Computed values

Formula & System & Functional & Remark & 0 K thermochemical threshold energy [eV] \\
\hline
gas-phase ion-pair formation e⁻ + GeH2(NMe2) → GeH(NMe2)⁺ + H⁻ + e⁻ & - & r²SCAN-D4//ωB97X-D3(BJ) & not checked against measurements & 9.32 \\
gas-phase dissociative ionization e⁻ + GaMe2(tBu) → GaMe(tBu)⁺ + CH3 + 2 e⁻ & - & r²SCAN-D4//ωB97X-D3(BJ) & not checked against measurements & 8.73 \\
the gas-phase dissociative electron attachment e⁻ + SnCl(NH2)3 → SnCl(NH2)2 + NH2⁻ & - & PBE0-D3(BJ)//ωB97X-D3(BJ) & not checked against measurements & 2.40 \\
dissociative electron ionisation of an isolated O3 molecule giving neutral O2, O⁺ and 2 outgoing electrons & parent molecule: ozone & CCSD(T)//ωB97X-D3(BJ) & - & 14.20 \\
electron-attachment-induced fragmentation of gaseous Cr(OH) into OH⁻ and a neutral chromium atom & - & ωB97M-V//ωB97X-D3(BJ) & not checked against measurements & 1.94 \\
gas-phase ion-pair formation e⁻ + Si(OMe)3(OEt) → Si(OMe)2(OEt)⁺ + OCH3⁻ + e⁻ & - & B2GP-PLYP-D3(BJ)//ωB97X-D3(BJ) & not checked against measurements & 9.70 \\
electron-impact ion-pair formation from gas-phase SiHF2 giving SiHF⁺ and F⁻ & - & r²SCAN-D4//ωB97X-D3(BJ) & not checked against measurements & 11.42 \\
electron-attachment-induced fragmentation of gaseous Ir(OAc) into OAc⁻ and a neutral iridium atom & - & r²SCAN-D4//ωB97X-D3(BJ) & not checked against measurements; a ground state's spin is unsure & 0.12 \\
TaO(NH2)2⁺ + NH2 + 2e⁻ channel in electron ionization of gas-phase TaO(NH2)3 & - & PBE0-D3(BJ)//ωB97X-D3(BJ) & not checked against measurements & 11.42 \\
gas-phase dissociative electron attachment e⁻ + Nb(NtBu)Br2 → Nb(NtBu)Br⁻ + Br & - & B2GP-PLYP-D3(BJ)//ωB97X-D3(BJ) & not checked against measurements & 3.07 \\
electron-attachment-induced fragmentation of gaseous Rh(PF3) into PF3⁻ and a neutral rhodium atom & - & ωB97M-V//ωB97X-D3(BJ) & not checked against measurements; a ground state's spin is unsure; an atom's spin-orbit lowering may be too small & 2.63 \\
Cl-loss channel forming RuHCl2⁻ in DEA to gaseous RuHCl3 & - & ωB97M-V//ωB97X-D3(BJ) & not checked against measurements; a ground state's spin is unsure & -0.33 \\
the gas-phase dissociative electron attachment e⁻ + MoCl(NH2) → MoCl⁻ + NH2 & - & PBE0-D3(BJ)//ωB97X-D3(BJ) & not checked against measurements; a ground state's spin is unsure & 2.17 \\
gas-phase dissociative electron attachment e⁻ + Hf(OiPr)2 → Hf(OiPr) + OiPr⁻ & - & ωB97M-V//ωB97X-D3(BJ) & not checked against measurements & 3.50 \\
the gas-phase ion-pair formation e⁻ + RhCp(CO)(SMe2) → RhCp(SMe2)⁻ + CO⁺ + e⁻ & - & B2GP-PLYP-D3(BJ)//ωB97X-D3(BJ) & not checked against measurements & 15.85 \\
gas-phase dissociative ionization e⁻ + InMe3(PMe3) → InMe2(PMe3) + CH3⁺ + 2 e⁻ & - & B2GP-PLYP-D3(BJ)//ωB97X-D3(BJ) & not checked against measurements & 12.53 \\
electron-impact ion-pair formation from gas-phase MoF4 giving MoF3⁺ and F⁻ & - & r²SCAN-D4//ωB97X-D3(BJ) & not checked against measurements & 10.73 \\
the gas-phase dissociative electron attachment e⁻ + ZrClBr → ZrCl⁻ + Br & - & B2GP-PLYP-D3(BJ)//ωB97X-D3(BJ) & not checked against measurements; spin-contaminated & 3.75 \\
gas-phase dissociative attachment (e + WCl(OH) → OH + WCl⁻) & - & PBE0-D3(BJ)//ωB97X-D3(BJ) & not checked against measurements; a ground state's spin is unsure & 3.38 \\
O-loss channel forming RuO⁻ in DEA to gaseous RuO2 & - & r²SCAN-D4//ωB97X-D3(BJ) & not checked against measurements & 3.90 \\
gas-phase ion-pair formation e⁻ + BH2(OiPr) → BH2⁻ + OiPr⁺ (rearranged) + e⁻ & - & CCSD(T)//ωB97X-D3(BJ) & not checked against measurements; a ground state's spin is unsure & 11.51 \\
gas-phase dissociative electron attachment e⁻ + AlMe(OSiH3) → AlMe + SiH3O⁻ & - & B2GP-PLYP-D3(BJ)//ωB97X-D3(BJ) & not checked against measurements & 1.17 \\
gas-phase dissociative ionization e⁻ + Ti(OMe)3(SMe) → Ti(OMe)3⁺ + SMe + 2 e⁻ & - & PBE0-D3(BJ)//ωB97X-D3(BJ) & not checked against measurements & 9.45 \\
gas-phase electron-impact dissociative ionization e + IrOF2 → IrF2⁺ + O + 2e & - & CCSD(T)//ωB97X-D3(BJ) & not checked against measurements; some of this molecule's thresholds have a large triples correction & 14.76 \\
the gas-phase ion-pair formation e⁻ + GeMe3(NH2) → GeMe3⁺ + NH2⁻ + e⁻ & - & r²SCAN-D4//ωB97X-D3(BJ) & not checked against measurements & 9.38 \\
gas-phase dissociative electron attachment e⁻ + Ga(NEt2)3 → Ga(NEt2)2 + NEt2⁻ & - & r²SCAN-D4//ωB97X-D3(BJ) & not checked against measurements & 2.21 \\
gas-phase dissociative electron attachment e⁻ + CuH(hfac) → CuH + hfac⁻ & hfac: hexafluoroacetylacetonato & B2GP-PLYP-D3(BJ)//ωB97X-D3(BJ) & not checked against measurements & -1.78 \\
F-loss channel forming VO⁻ in DEA to gaseous VOF & - & r²SCAN-D4//ωB97X-D3(BJ) & not checked against measurements & 4.69 \\
the gas-phase dissociative ionization e⁻ + W(CO)2(PH3) → W(CO)(PH3)⁺ + CO + 2 e⁻ & - & B2GP-PLYP-D3(BJ)//ωB97X-D3(BJ) & not checked against measurements & 9.54 \\
gas-phase ion-pair formation e⁻ + MoCp2(NH2)2 → MoCp2(NH2)⁺ + NH2⁻ + e⁻ & - & ωB97M-V//ωB97X-D3(BJ) & not checked against measurements & 6.50 \\
gas-phase dissociative electron attachment e⁻ + AlMeCl → AlMe + Cl⁻ & - & r²SCAN-D4//ωB97X-D3(BJ) & not checked against measurements & 0.37 \\
gas-phase dissociative ionization e⁻ + BH2(OEt) → BH(OEt)⁺ + H + 2 e⁻ & - & r²SCAN-D4//ωB97X-D3(BJ) & not checked against measurements & 10.55 \\